Calculated properties

Formula & Symmetry & Theory & Result \\
\hline
Tl2HfBr2Cl4 & C2/m & HSE06 & computed band gap 4.46 eV \\
Y2Ru3RhSi4 & P-4m2 & r2SCAN & colour CIELAB (L*) 75; colour CIELAB (a*) -4; colour CIELAB (b*) 6; colour CIELAB (C*) 7 \\
RhAl2 & I4/mmm & r2SCAN & resistivity times mean free path along worst axis 18.0 ×10⁻¹⁶ Ω m² \\
PdAg5Au4 & P4/mmm & r2SCAN & mean Bader basin volume (Pd) 16.6 Å³; mean Bader basin volume (Ag) 15.7 Å³; mean Bader basin volume (Au) 18.9 Å³ \\
C8H13CuN5O7 & P-1 & r²SCAN+rVV10 & effective density of valence states at 300 K 8.9e+20 per cm³; distance to the next valence band of its spin 0.00 eV; distance to the valence top of the other spin 0.07 eV \\
K2BaPa2O7 & I4/mmm & r²SCAN shifted to the HSE06 gap & refractive index at 589 nm (across c) 1.86; refractive index at 589 nm (along c) 1.91 \\
LiBaBO3 & P21/c & r2SCAN & elastic constant (C44) 37.6 GPa; elastic constant (C55) 36.4 GPa; elastic constant (C66) 40.1 GPa; elastic constant (C15) 5.0 GPa; elastic constant (C25) 3.8 GPa; elastic constant (C35) 31.4 GPa \\
La3UO6Cl3 & P63/m & r2SCAN & bulk over shear modulus 2.01; longitudinal sound speed 4.66 km/s; transverse sound speed 2.55 km/s; mean sound speed 2.84 km/s; Debye temperature 328 K; minimum lattice thermal conductivity 0.82 W/(m K) \\
Ag5Au3 & Cmmm & r2SCAN & unscreened plasma energy of free electrons 8.07 eV; least unscreened plasma energy over polarisations 7.95 eV; plasmonic quality −ε1/ε2 at 633 nm 7.3; sunlight absorbed by an opaque piece 14 %; daylight through a 10 nm film 62 %; width of hyperbolic range 0.00 eV \\
PdPBr3 & C2/m & r²SCAN+rVV10 & computed band gap 1.38 eV \\
TlAg2VS4 & I-42m & r2SCAN & electrons per atom (filled shells, Tl 6s) 1.9; band centre from the valence band top (filled shells, Tl 6s) -4.60 eV; electrons per atom (filled shells, Tl 6p) 0.9; electrons per atom (filled shells, Ag 4d) 9.8; band centre from the valence band top (filled shells, Ag 4d) -3.72 eV; electrons per atom (filled shells, V 3d) 3.7 \\
Ba2Mn(PO4)2 & P21/c & r²SCAN+U & mean electron effective mass 0.52 m_e \\